{"formula": "SrAgAsO4", "sg": "#63", "xc": "r²SCAN shifted to the HSE06 gap", "refractive index na at 589 nm": 1.80, "refractive index at 589 nm for light polarized along b": 1.84, "refractive index nc at 589 nm": 1.85}
{"formula": "Cs2RbUCl6", "sg": "#59", "xc": "r²SCAN+U shifted to the HSE06 gap", "refractive index na at 589 nm": 1.65, "refractive index at 589 nm for light polarized along b": 1.64, "refractive index nc at 589 nm": 1.64}
{"formula": "C2H3CuN4S", "sg": "#14", "xc": "r²SCAN+rVV10 shifted to the HSE06 gap", "refractive index n at 50° from [100] (λ = 589 nm)": 1.93, "refractive index at 589 nm for light polarized along b": 2.05, "principal refractive index at 589 nm (axis inclined 26° to c)": 2.18}
{"formula": "Li3PaSn2Te6", "sg": "#12", "xc": "r²SCAN+rVV10 shifted to the HSE06 gap", "refractive index n for 589 nm light polarised normal to (001)": 3.40, "refractive index na at 589 nm": 4.03, "refractive index at 589 nm for light polarized along b": 4.06}
{"formula": "Na3Ca2TaSe6", "sg": "#12", "xc": "r²SCAN+rVV10 shifted to the HSE06 gap", "refractive index approximately perpendicular to (001) at a wavelength of 589 nm": 3.41, "refractive index at 589 nm for light polarized along b": 3.54, "refractive index n at 10° from [100] (λ = 589 nm)": 3.70}
{"formula": "CuInAl4Se8", "sg": "#5", "xc": "r²SCAN shifted to the HSE06 gap", "refractive index approximately perpendicular to (001) at a wavelength of 589 nm": 2.57, "refractive index at 589 nm for light polarized along b": 2.57, "refractive index n at 10° from [100] (λ = 589 nm)": 2.59}
{"formula": "Rb5SiAs3", "sg": "#62", "xc": "r²SCAN+rVV10 shifted to the HSE06 gap", "refractive index na at 589 nm": 3.15, "refractive index at 589 nm for light polarized along b": 2.27, "refractive index nc at 589 nm": 3.39}
{"formula": "MgI2·2H2O", "sg": "#12", "xc": "r²SCAN+rVV10 shifted to the HSE06 gap", "refractive index at 589 nm for light polarized along b": 1.81, "principal refractive index at 589 nm (axis inclined 38° to c)": 1.82, "refractive index n at 48° from [100] (λ = 589 nm)": 1.91}
{"formula": "Fr2NiVS4", "sg": "#70", "xc": "r²SCAN+rVV10 shifted to the HSE06 gap", "refractive index na at 589 nm": 2.61, "refractive index at 589 nm for light polarized along b": 2.19, "refractive index nc at 589 nm": 2.26}
{"formula": "MgHF", "sg": "Pmn21", "xc": "r²SCAN shifted to the HSE06 gap", "refractive index na at 589 nm": 1.62, "refractive index at 589 nm for light polarized along b": 1.53, "refractive index nc at 589 nm": 1.59}
{"formula": "indium(III) bromide", "sg": "#148", "xc": "r²SCAN+rVV10 shifted to the HSE06 gap", "n(E ⊥ c) at 589 nm": 2.08, "refractive index nc at 589 nm": 2.06}
{"formula": "CsTlZnCl4", "sg": "#11", "xc": "r²SCAN shifted to the HSE06 gap+SOC", "refractive index at 589 nm for light polarized along b": 1.83, "principal refractive index at 589 nm (axis inclined 5° to c)": 1.87, "refractive index (589 nm, nearly ⊥ bc plane)": 1.88}
{"formula": "CsSn2VBr8", "sg": "#2", "xc": "r²SCAN+U+rVV10 shifted to the HSE06 gap", "n(589 nm, E nearly ⊥ ac)": 2.14, "principal refractive index at 589 nm (axis inclined 24° to c)": 2.26, "refractive index n at 22° from [100] (λ = 589 nm)": 2.50}
{"formula": "LaZn3P3", "sg": "#62", "xc": "r²SCAN shifted to the HSE06 gap", "refractive index na at 589 nm": 4.40, "refractive index at 589 nm for light polarized along b": 4.22, "refractive index nc at 589 nm": 4.16}
{"formula": "PdRuO4", "sg": "P21/c", "xc": "r²SCAN shifted to the HSE06 gap", "principal refractive index at 589 nm (axis inclined 4° to c)": 3.24, "refractive index (589 nm, nearly ⊥ bc plane)": 3.47, "refractive index at 589 nm for light polarized along b": 3.51}
{"formula": "Bi2SbS4Br", "sg": "#12", "xc": "r²SCAN shifted to the HSE06 gap+SOC", "refractive index at 589 nm for light polarized along b": 4.26, "principal refractive index at 589 nm (axis inclined 47° to c)": 4.22, "refractive index n at 24° from [100] (λ = 589 nm)": 4.51}